Computed values

We ran DFT-HSE06 on LiBO$_2$ (#122) (remark: without LO-TO splitting) and found that its top optical phonon is 990 cm-1. We ran DFT-HSE06 on Li4TiO4 (Cmcm) (remark: without LO-TO splitting) and found that its top optical phonon is 783 cm-1.